A S dopant on a P site (S_P) (site 1 of 3) in AsIn3P2 in P1, triclinic (1 out of 12) was studied in r²SCAN (remark: doubtful), where its substitutional energy equals -0.07 eV. An Al dopant on a Ni site (Al_Ni) in IrNbNiZn in I-4m2, tetragonal (1 out of 8) was studied in MACE-MPA-0 (machine-learned potential), where its substitutional energy equals 0.03 eV. the Ca2O4Si (001) surface in C2/c, monoclinic (film thickness 14.9 Å) was studied in MVS, where its E_vac − E_VBM equals 6.86 eV. Within GGA-PBEsol, a neutral native Bi interstitial (Bi_i) in Ba3Bi4O12 in Im-3, cubic (supercell of 38 atoms) is found to have a maximum change in position of a host atom of 2.578 Å. Co6Ge5Mn6W in Cm, monoclinic (closely spaced dopants) was studied in AM05 (remark: doubtful: it includes the strain energy of another functional's geometry), where its pair binding energy (negative = bound) equals -0.594 eV. Within HSE06, a Ti dopant on a Sc site (Ti_Sc) in CoIr2Sc3Sn3 in P-62m, hexagonal (1 out of 9) is found to have a mean density of states in a window of roughly ±0.4 eV centred on E_F of 0.216 states/eV per atom, a spin polarization near the Fermi level of -7.07 %, a total spin moment per cell of 1.646 μ_B and a largest local magnetic moment (spin contribution) of 1.158 μ_B. Within HSE12s, the C2CuGaNb4 (11-20) surface in P-6m2, hexagonal (film thickness 7.8 Å) is found to have an electron work function of 3.60 eV. Within GGA-PBEsol, the C3HfNb2 (10-10) surface in P-3m1, trigonal (film thickness 8.3 Å) is found to have a surface formation energy of 3.87 J/m^2. Within vdW-DF-cx, a Se dopant on an I site (Se_I) (site 3 of 3) in I6LuSb in C2, monoclinic (1 out of 24) is found to have a calculated max. energy gap near E_F of 2.195 eV and a calculated gap between the highest occupied and lowest unoccupied levels of 0.028 eV. Within LDA, Ge6Ni6Ti in P6/mmm, hexagonal is found to have a calculated electronic band gap of 0.00 eV. A Ga dopant on a Sn site (Ga_Sn) in F2H2Sn in P21, monoclinic (1 out of 6) was studied in GGA-PBEsol (remark: doubtful: differences from other cells or methods may come from unequal k-meshes, smearings or other settings), where its largest local magnetic moment (spin contribution) equals 0.415 μ_B. An I dopant on a Te site (I_Te) (site 4 of 5) in HfSeTe in Cm, monoclinic (1 out of 10) was studied in HSE06+D3(BJ), where its substitutional energy equals -0.42 eV. The neutral Se vacancy (V_Se) in a sheet of Ni5Se2Si (supercell of 32 atoms) was studied in r²SCAN, where its out-of-plane distance between the outermost atoms equals 6.326 Å, its average outward displacement of the defect's nearest neighbors equals -0.008 Å and its maximum change in position of a host atom equals 0.039 Å. The (100) surface of AuAg2SiSe4 in I-42m (11.5 Å film) was studied in BEEF-vdW (remark: doubtful: it includes the strain energy of another functional's geometry), where its surface formation energy equals 0.24 J/m^2. Sb substituting for Cd (site 1 of 2) in Cd2Zn5Te7 in R3m (1 in 6) was studied in r²SCAN, where its a-axis length equals 4.390 Å, its unit-cell parameter c equals 76.90 Å, its mean dopant–neighbour distance over the 4 closest atoms equals 3.055 Å and its relative change in volume per atom equals 0.524 %. the Hg3S2Se (010) surface in Cc, monoclinic (film thickness 6.3 Å) was studied in rMS-RPBEl, where its conduction band minimum below the vacuum level equals 4.36 eV.